DFT results

formula; symmetry; theory; K_0 [GPa]
Ra3TeO6; P21/c; r2SCAN meta-GGA; 83
Cu2FeGeS4; I-42m; r²SCAN+U; 81
BaBeSiSe4; Ama2; r2SCAN meta-GGA; 36
orthorhombic RaN4; Pnma, No. 62; r2SCAN meta-GGA; 31
monoclinic AlNOF4; Pc, No. 7; r²SCAN+rVV10; 53
orthorhombic NiMn2N3; Immm, No. 71; r2SCAN meta-GGA; 234
tetragonal Tb2Au2In; P4/mbm, No. 127; r2SCAN meta-GGA; 91
rhombohedral CdGe2I6; R-3, No. 148; r²SCAN+rVV10; 18
tetragonal Ta2GeSiAs2; P-4m2, No. 115; r2SCAN meta-GGA; 164
rhombohedral Sc2Ga5O10; R-3m, No. 166; DFT (PBEsol); 94
cubic RbHgZnF6; F-43m, No. 216; r2SCAN meta-GGA; 77
tetragonal Be6SiO8; I-42m, No. 121; r2SCAN meta-GGA; 195
InSiSe3; P-31m; r²SCAN+rVV10; 33
tetragonal Be7SiN6; P-4m2, No. 115; r2SCAN meta-GGA; 217
hexagonal InWN2; P-6m2, No. 187; r2SCAN meta-GGA; 159
trigonal AlSi4C4N; P3m1, No. 156; r2SCAN meta-GGA; 223
tetragonal Rb2BaSnTe4; I-42m, No. 121; r²SCAN+rVV10; 18
triclinic BeZn8As6; P-1, No. 2; r2SCAN meta-GGA; 64
orthorhombic Ti3AlO; Cmcm, No. 63; r2SCAN meta-GGA; 155
trigonal Ta9IrSb2; P-3, No. 147; r²SCAN+rVV10; 219
cubic CsTl3Br4; Pm-3m, No. 221; r²SCAN+rVV10; 19
triclinic Tl2Te2O7; P1, No. 1; r2SCAN meta-GGA; 80
cubic Ni2HgIn; Fm-3m, No. 225; DFT (PBEsol); 146
monoclinic BNH; Cm, No. 8; r²SCAN+D4; 46